Simulation summary

According to rev-vdW-DF2, the reaction Hf(CH3O)(MeCp)2(NH2)* → Hf(CH3OH)(MeCp)2(NH)* on Hf/N-terminated HfN(100) (remark: this method puts whole depositions too far uphill; a pose with a barely broken bond is lower) has a reaction energy relative to isolated adsorbed species, without coadsorbate interactions of 2.08 eV.
According to DFT (r2SCAN), the point defect Pd_Ti in Ti2AlN (P6_3/mmc, #194) has a Bader charge on Pd of -1.68 e, a μ(Pd) of 0 μ_B, an Ω_rel of 3.1 Å^3, a shortest palladium-aluminum distance of 2.45 Å, a shortest palladium-nitrogen distance of 2.58 Å and a shortest palladium-titanium distance of 3.02 Å.
According to r2SCAN+rVV10, a single Y adatom on Rh(111) (remark: this method missed its lab check on metal adatoms; the slab's magnetism may be an artefact) has an E_ads (vs. isolated atom, negative = bound) of -6.640 eV.
At the ωB97M-V/SMD//B3LYP-D4 level, aqueous-phase scission of the silicon–oxygen bond in SiF3-OSi(OH)3 (a molecular model for SiO2) by the OH⁻ ion (microsolvated by 6 extra waters, 1 mol/L etchant, associative route) (remark: this method missed its lab check; in ωB97M-V/SMD it lies below a neighboring minimum, so is no barrier from that side) shows a G_rel of the 4th TS (2 hydrogen transfers, 25 °C, zero at separated reactants) of -38.4 kJ/mol and a Gibbs free energy of TS5 (H transfer) relative to the separated reactants at 25 °C of -39.7 kJ/mol.